Calculated properties

PPtY (space group P-6m2), after r2SCAN structural relaxation
functional: PBEsol
ballistic conductance per area (across the (0001) plane): 0.429 ×10¹⁵ S/m²
ballistic conductance per area (across the (10-10) plane): 0.403 ×10¹⁵ S/m²
ballistic conductance per area (across the (11-20) plane): 0.399 ×10¹⁵ S/m²
ballistic conductance per area (across the (10-11) plane): 0.464 ×10¹⁵ S/m²

As₂BaCu₄ (space group R-3m), after r2SCAN structural relaxation
functional: LAK
ballistic conductance per area (across the (0001) plane): 0.172 ×10¹⁵ S/m²
ballistic conductance per area (across the (10-10) plane): 0.230 ×10¹⁵ S/m²
ballistic conductance per area (across the (11-20) plane): 0.227 ×10¹⁵ S/m²
ballistic conductance per area (across the (10-11) plane): 0.231 ×10¹⁵ S/m²

Lu5Au2Te2 (space group Cmce), r2SCAN structure, axes b < c < a
functional: LAK
remark: without dispersion, so weakly bound layers or chains may lie too far apart
ballistic conductance per area (across the (001) plane): 0.261 ×10¹⁵ S/m²
ballistic conductance per area (across the (100) plane): 0.122 ×10¹⁵ S/m²
ballistic conductance per area (across the (010) plane): 0.221 ×10¹⁵ S/m²
ballistic conductance per area (across the (110) plane): 0.206 ×10¹⁵ S/m²
ballistic conductance per area (across the (101) plane): 0.239 ×10¹⁵ S/m²
ballistic conductance per area (across the (011) plane): 0.235 ×10¹⁵ S/m²

AgCa₂Pd₂ (space group Immm), r²SCAN geometry, a < b < c setting
functional: LAK
ballistic conductance per area (across the (001) plane): 0.365 ×10¹⁵ S/m²
ballistic conductance per area (across the (100) plane): 0.438 ×10¹⁵ S/m²
ballistic conductance per area (across the (010) plane): 0.458 ×10¹⁵ S/m²
ballistic conductance per area (across the (110) plane): 0.456 ×10¹⁵ S/m²
ballistic conductance per area (across the (101) plane): 0.452 ×10¹⁵ S/m²
ballistic conductance per area (across the (011) plane): 0.440 ×10¹⁵ S/m²

CaCu5-type Cu₅La
functional: PBEsol
remark: not checked against measurements
ballistic conductance per area (across the (0001) plane): 0.909 ×10¹⁵ S/m²
ballistic conductance per area (across the (10-10) plane): 0.583 ×10¹⁵ S/m²
ballistic conductance per area (across the (11-20) plane): 0.592 ×10¹⁵ S/m²
ballistic conductance per area (across the (10-11) plane): 0.831 ×10¹⁵ S/m²
ballistic conductance per area (mean over all planes): 0.735 ×10¹⁵ S/m²

CsCl-type LiHg (space group Pm-3m), r2SCAN structure
functional: r2SCAN + SOC
ballistic conductance per area (across the (001) plane): 0.744 ×10¹⁵ S/m²
ballistic conductance per area (across the (110) plane): 0.792 ×10¹⁵ S/m²
ballistic conductance per area (across the (111) plane): 0.837 ×10¹⁵ S/m²

BiO₄Re (space group Cmcm), at the r2SCAN equilibrium geometry, lattice constants ordered a < c < b
functional: LAK
ballistic conductance per area (across the (111) plane): 0.438 ×10¹⁵ S/m²

Ag
functional: r2SCAN
remark: not checked against measurements
ballistic conductance per area (across the (001) plane): 0.856 ×10¹⁵ S/m²
ballistic conductance per area (across the (110) plane): 0.907 ×10¹⁵ S/m²
ballistic conductance per area (across the (111) plane): 0.865 ×10¹⁵ S/m²
ballistic conductance per area (mean over all planes): 0.881 ×10¹⁵ S/m²

InNi₂Y₂ (space group Cmmm), relaxed using the r2SCAN functional, c the shortest axis and b the longest
functional: r2SCAN
ballistic conductance per area (across the (001) plane): 0.505 ×10¹⁵ S/m²
ballistic conductance per area (across the (100) plane): 0.588 ×10¹⁵ S/m²
ballistic conductance per area (across the (010) plane): 0.279 ×10¹⁵ S/m²
ballistic conductance per area (across the (110) plane): 0.586 ×10¹⁵ S/m²
ballistic conductance per area (across the (101) plane): 0.629 ×10¹⁵ S/m²
ballistic conductance per area (across the (011) plane): 0.507 ×10¹⁵ S/m²

GeNb3S6 (space group P63/mcm), r2SCAN structure
functional: LAK
ballistic conductance per area (across the (0001) plane): 0.0655 ×10¹⁵ S/m²
ballistic conductance per area (across the (10-10) plane): 0.266 ×10¹⁵ S/m²
ballistic conductance per area (across the (11-20) plane): 0.266 ×10¹⁵ S/m²
ballistic conductance per area (across the (10-11) plane): 0.250 ×10¹⁵ S/m²

LiNi₂P₂ (space group I4/mmm), after r2SCAN structural relaxation
functional: r2SCAN
ballistic conductance per area (across the (001) plane): 0.618 ×10¹⁵ S/m²
ballistic conductance per area (across the (100) plane): 0.685 ×10¹⁵ S/m²
ballistic conductance per area (across the (110) plane): 0.672 ×10¹⁵ S/m²
ballistic conductance per area (across the (101) plane): 0.676 ×10¹⁵ S/m²
ballistic conductance per area (across the (111) plane): 0.666 ×10¹⁵ S/m²

Y3Pt2Ga9 (space group Immm), r2SCAN structure, axes a < b < c
functional: r2SCAN
ballistic conductance per area (across the (001) plane): 0.252 ×10¹⁵ S/m²
ballistic conductance per area (across the (100) plane): 0.433 ×10¹⁵ S/m²
ballistic conductance per area (across the (010) plane): 0.381 ×10¹⁵ S/m²
ballistic conductance per area (across the (110) plane): 0.427 ×10¹⁵ S/m²
ballistic conductance per area (across the (101) plane): 0.417 ×10¹⁵ S/m²
ballistic conductance per area (across the (011) plane): 0.357 ×10¹⁵ S/m²

GaLi₂Pt (space group F-43m), after r2SCAN structural relaxation
functional: HSE06
ballistic conductance per area (across the (001) plane): 0.915 ×10¹⁵ S/m²
ballistic conductance per area (across the (110) plane): 0.867 ×10¹⁵ S/m²
ballistic conductance per area (across the (111) plane): 0.866 ×10¹⁵ S/m²

BCuIr (space group Fdd2), relaxed using the r2SCAN functional, c the shortest axis and b the longest
functional: LAK
ballistic conductance per area (across the (111) plane): 0.191 ×10¹⁵ S/m²

KSn2 (space group P63/mmc), r2SCAN structure
functional: r2SCAN
ballistic conductance per area (across the (0001) plane): 0.376 ×10¹⁵ S/m²
ballistic conductance per area (across the (10-10) plane): 0.425 ×10¹⁵ S/m²
ballistic conductance per area (across the (11-20) plane): 0.446 ×10¹⁵ S/m²
ballistic conductance per area (across the (10-11) plane): 0.447 ×10¹⁵ S/m²

Ba2Cu3P4 (space group Ibam), r2SCAN structure, axes c < a < b
functional: r2SCAN + SOC
ballistic conductance per area (across the (111) plane): 0.266 ×10¹⁵ S/m²

C15 TaV₂, after r2SCAN structural relaxation
functional: PBEsol
ballistic conductance per area (across the (001) plane): 0.815 ×10¹⁵ S/m²
ballistic conductance per area (across the (110) plane): 0.836 ×10¹⁵ S/m²
ballistic conductance per area (across the (111) plane): 0.830 ×10¹⁵ S/m²

Hg₃Y (space group P6₃/mmc), after r2SCAN structural relaxation
functional: PBEsol
ballistic conductance per area (across the (0001) plane): 0.522 ×10¹⁵ S/m²
ballistic conductance per area (across the (10-10) plane): 0.537 ×10¹⁵ S/m²
ballistic conductance per area (across the (11-20) plane): 0.554 ×10¹⁵ S/m²
ballistic conductance per area (across the (10-11) plane): 0.542 ×10¹⁵ S/m²

LaNi₂Sn₂ (space group I4/mmm), after r2SCAN structural relaxation
functional: r2SCAN
ballistic conductance per area (across the (001) plane): 0.641 ×10¹⁵ S/m²
ballistic conductance per area (across the (100) plane): 0.560 ×10¹⁵ S/m²
ballistic conductance per area (across the (110) plane): 0.554 ×10¹⁵ S/m²
ballistic conductance per area (across the (101) plane): 0.604 ×10¹⁵ S/m²
ballistic conductance per area (across the (111) plane): 0.577 ×10¹⁵ S/m²

δ-Al₃Pd₂, after r2SCAN structural relaxation
functional: LAK
ballistic conductance per area (across the (0001) plane): 0.423 ×10¹⁵ S/m²
ballistic conductance per area (across the (10-10) plane): 0.540 ×10¹⁵ S/m²
ballistic conductance per area (across the (11-20) plane): 0.533 ×10¹⁵ S/m²
ballistic conductance per area (across the (10-11) plane): 0.513 ×10¹⁵ S/m²

Ca₂MgPt₂ (space group Immm), r²SCAN geometry, a < b < c setting
functional: r2SCAN + SOC
ballistic conductance per area (across the (111) plane): 0.505 ×10¹⁵ S/m²

L12 Rh₃Ta (space group Pm-3m)
functional: LAK
remark: not checked against measurements
ballistic conductance per area (across the (001) plane): 0.748 ×10¹⁵ S/m²
ballistic conductance per area (across the (110) plane): 0.721 ×10¹⁵ S/m²
ballistic conductance per area (across the (111) plane): 0.734 ×10¹⁵ S/m²
ballistic conductance per area (mean over all planes): 0.734 ×10¹⁵ S/m²

Be₂Re (space group P6₃/mmc)
functional: r2SCAN + SOC
remark: not checked against measurements
ballistic conductance per area (across the (0001) plane): 0.808 ×10¹⁵ S/m²
ballistic conductance per area (across the (10-10) plane): 0.684 ×10¹⁵ S/m²
ballistic conductance per area (across the (11-20) plane): 0.683 ×10¹⁵ S/m²
ballistic conductance per area (across the (10-11) plane): 0.727 ×10¹⁵ S/m²
ballistic conductance per area (mean over all planes): 0.744 ×10¹⁵ S/m²

PdSe₂Tl₂ (space group Pbam), relaxed using the r2SCAN functional, c the shortest axis and b the longest
functional: r2SCAN
remark: without dispersion, so weakly bound layers or chains may lie too far apart; its Fermi surface is small, so slight doping could change this greatly; it has a gap, or nearly one, in some functional, so may be no metal
ballistic conductance per area (across the (001) plane): 0.0103 ×10¹⁵ S/m²
ballistic conductance per area (across the (100) plane): 0.00717 ×10¹⁵ S/m²
ballistic conductance per area (across the (010) plane): 0.0118 ×10¹⁵ S/m²
ballistic conductance per area (across the (110) plane): 0.00873 ×10¹⁵ S/m²
ballistic conductance per area (across the (101) plane): 0.00964 ×10¹⁵ S/m²
ballistic conductance per area (across the (011) plane): 0.0106 ×10¹⁵ S/m²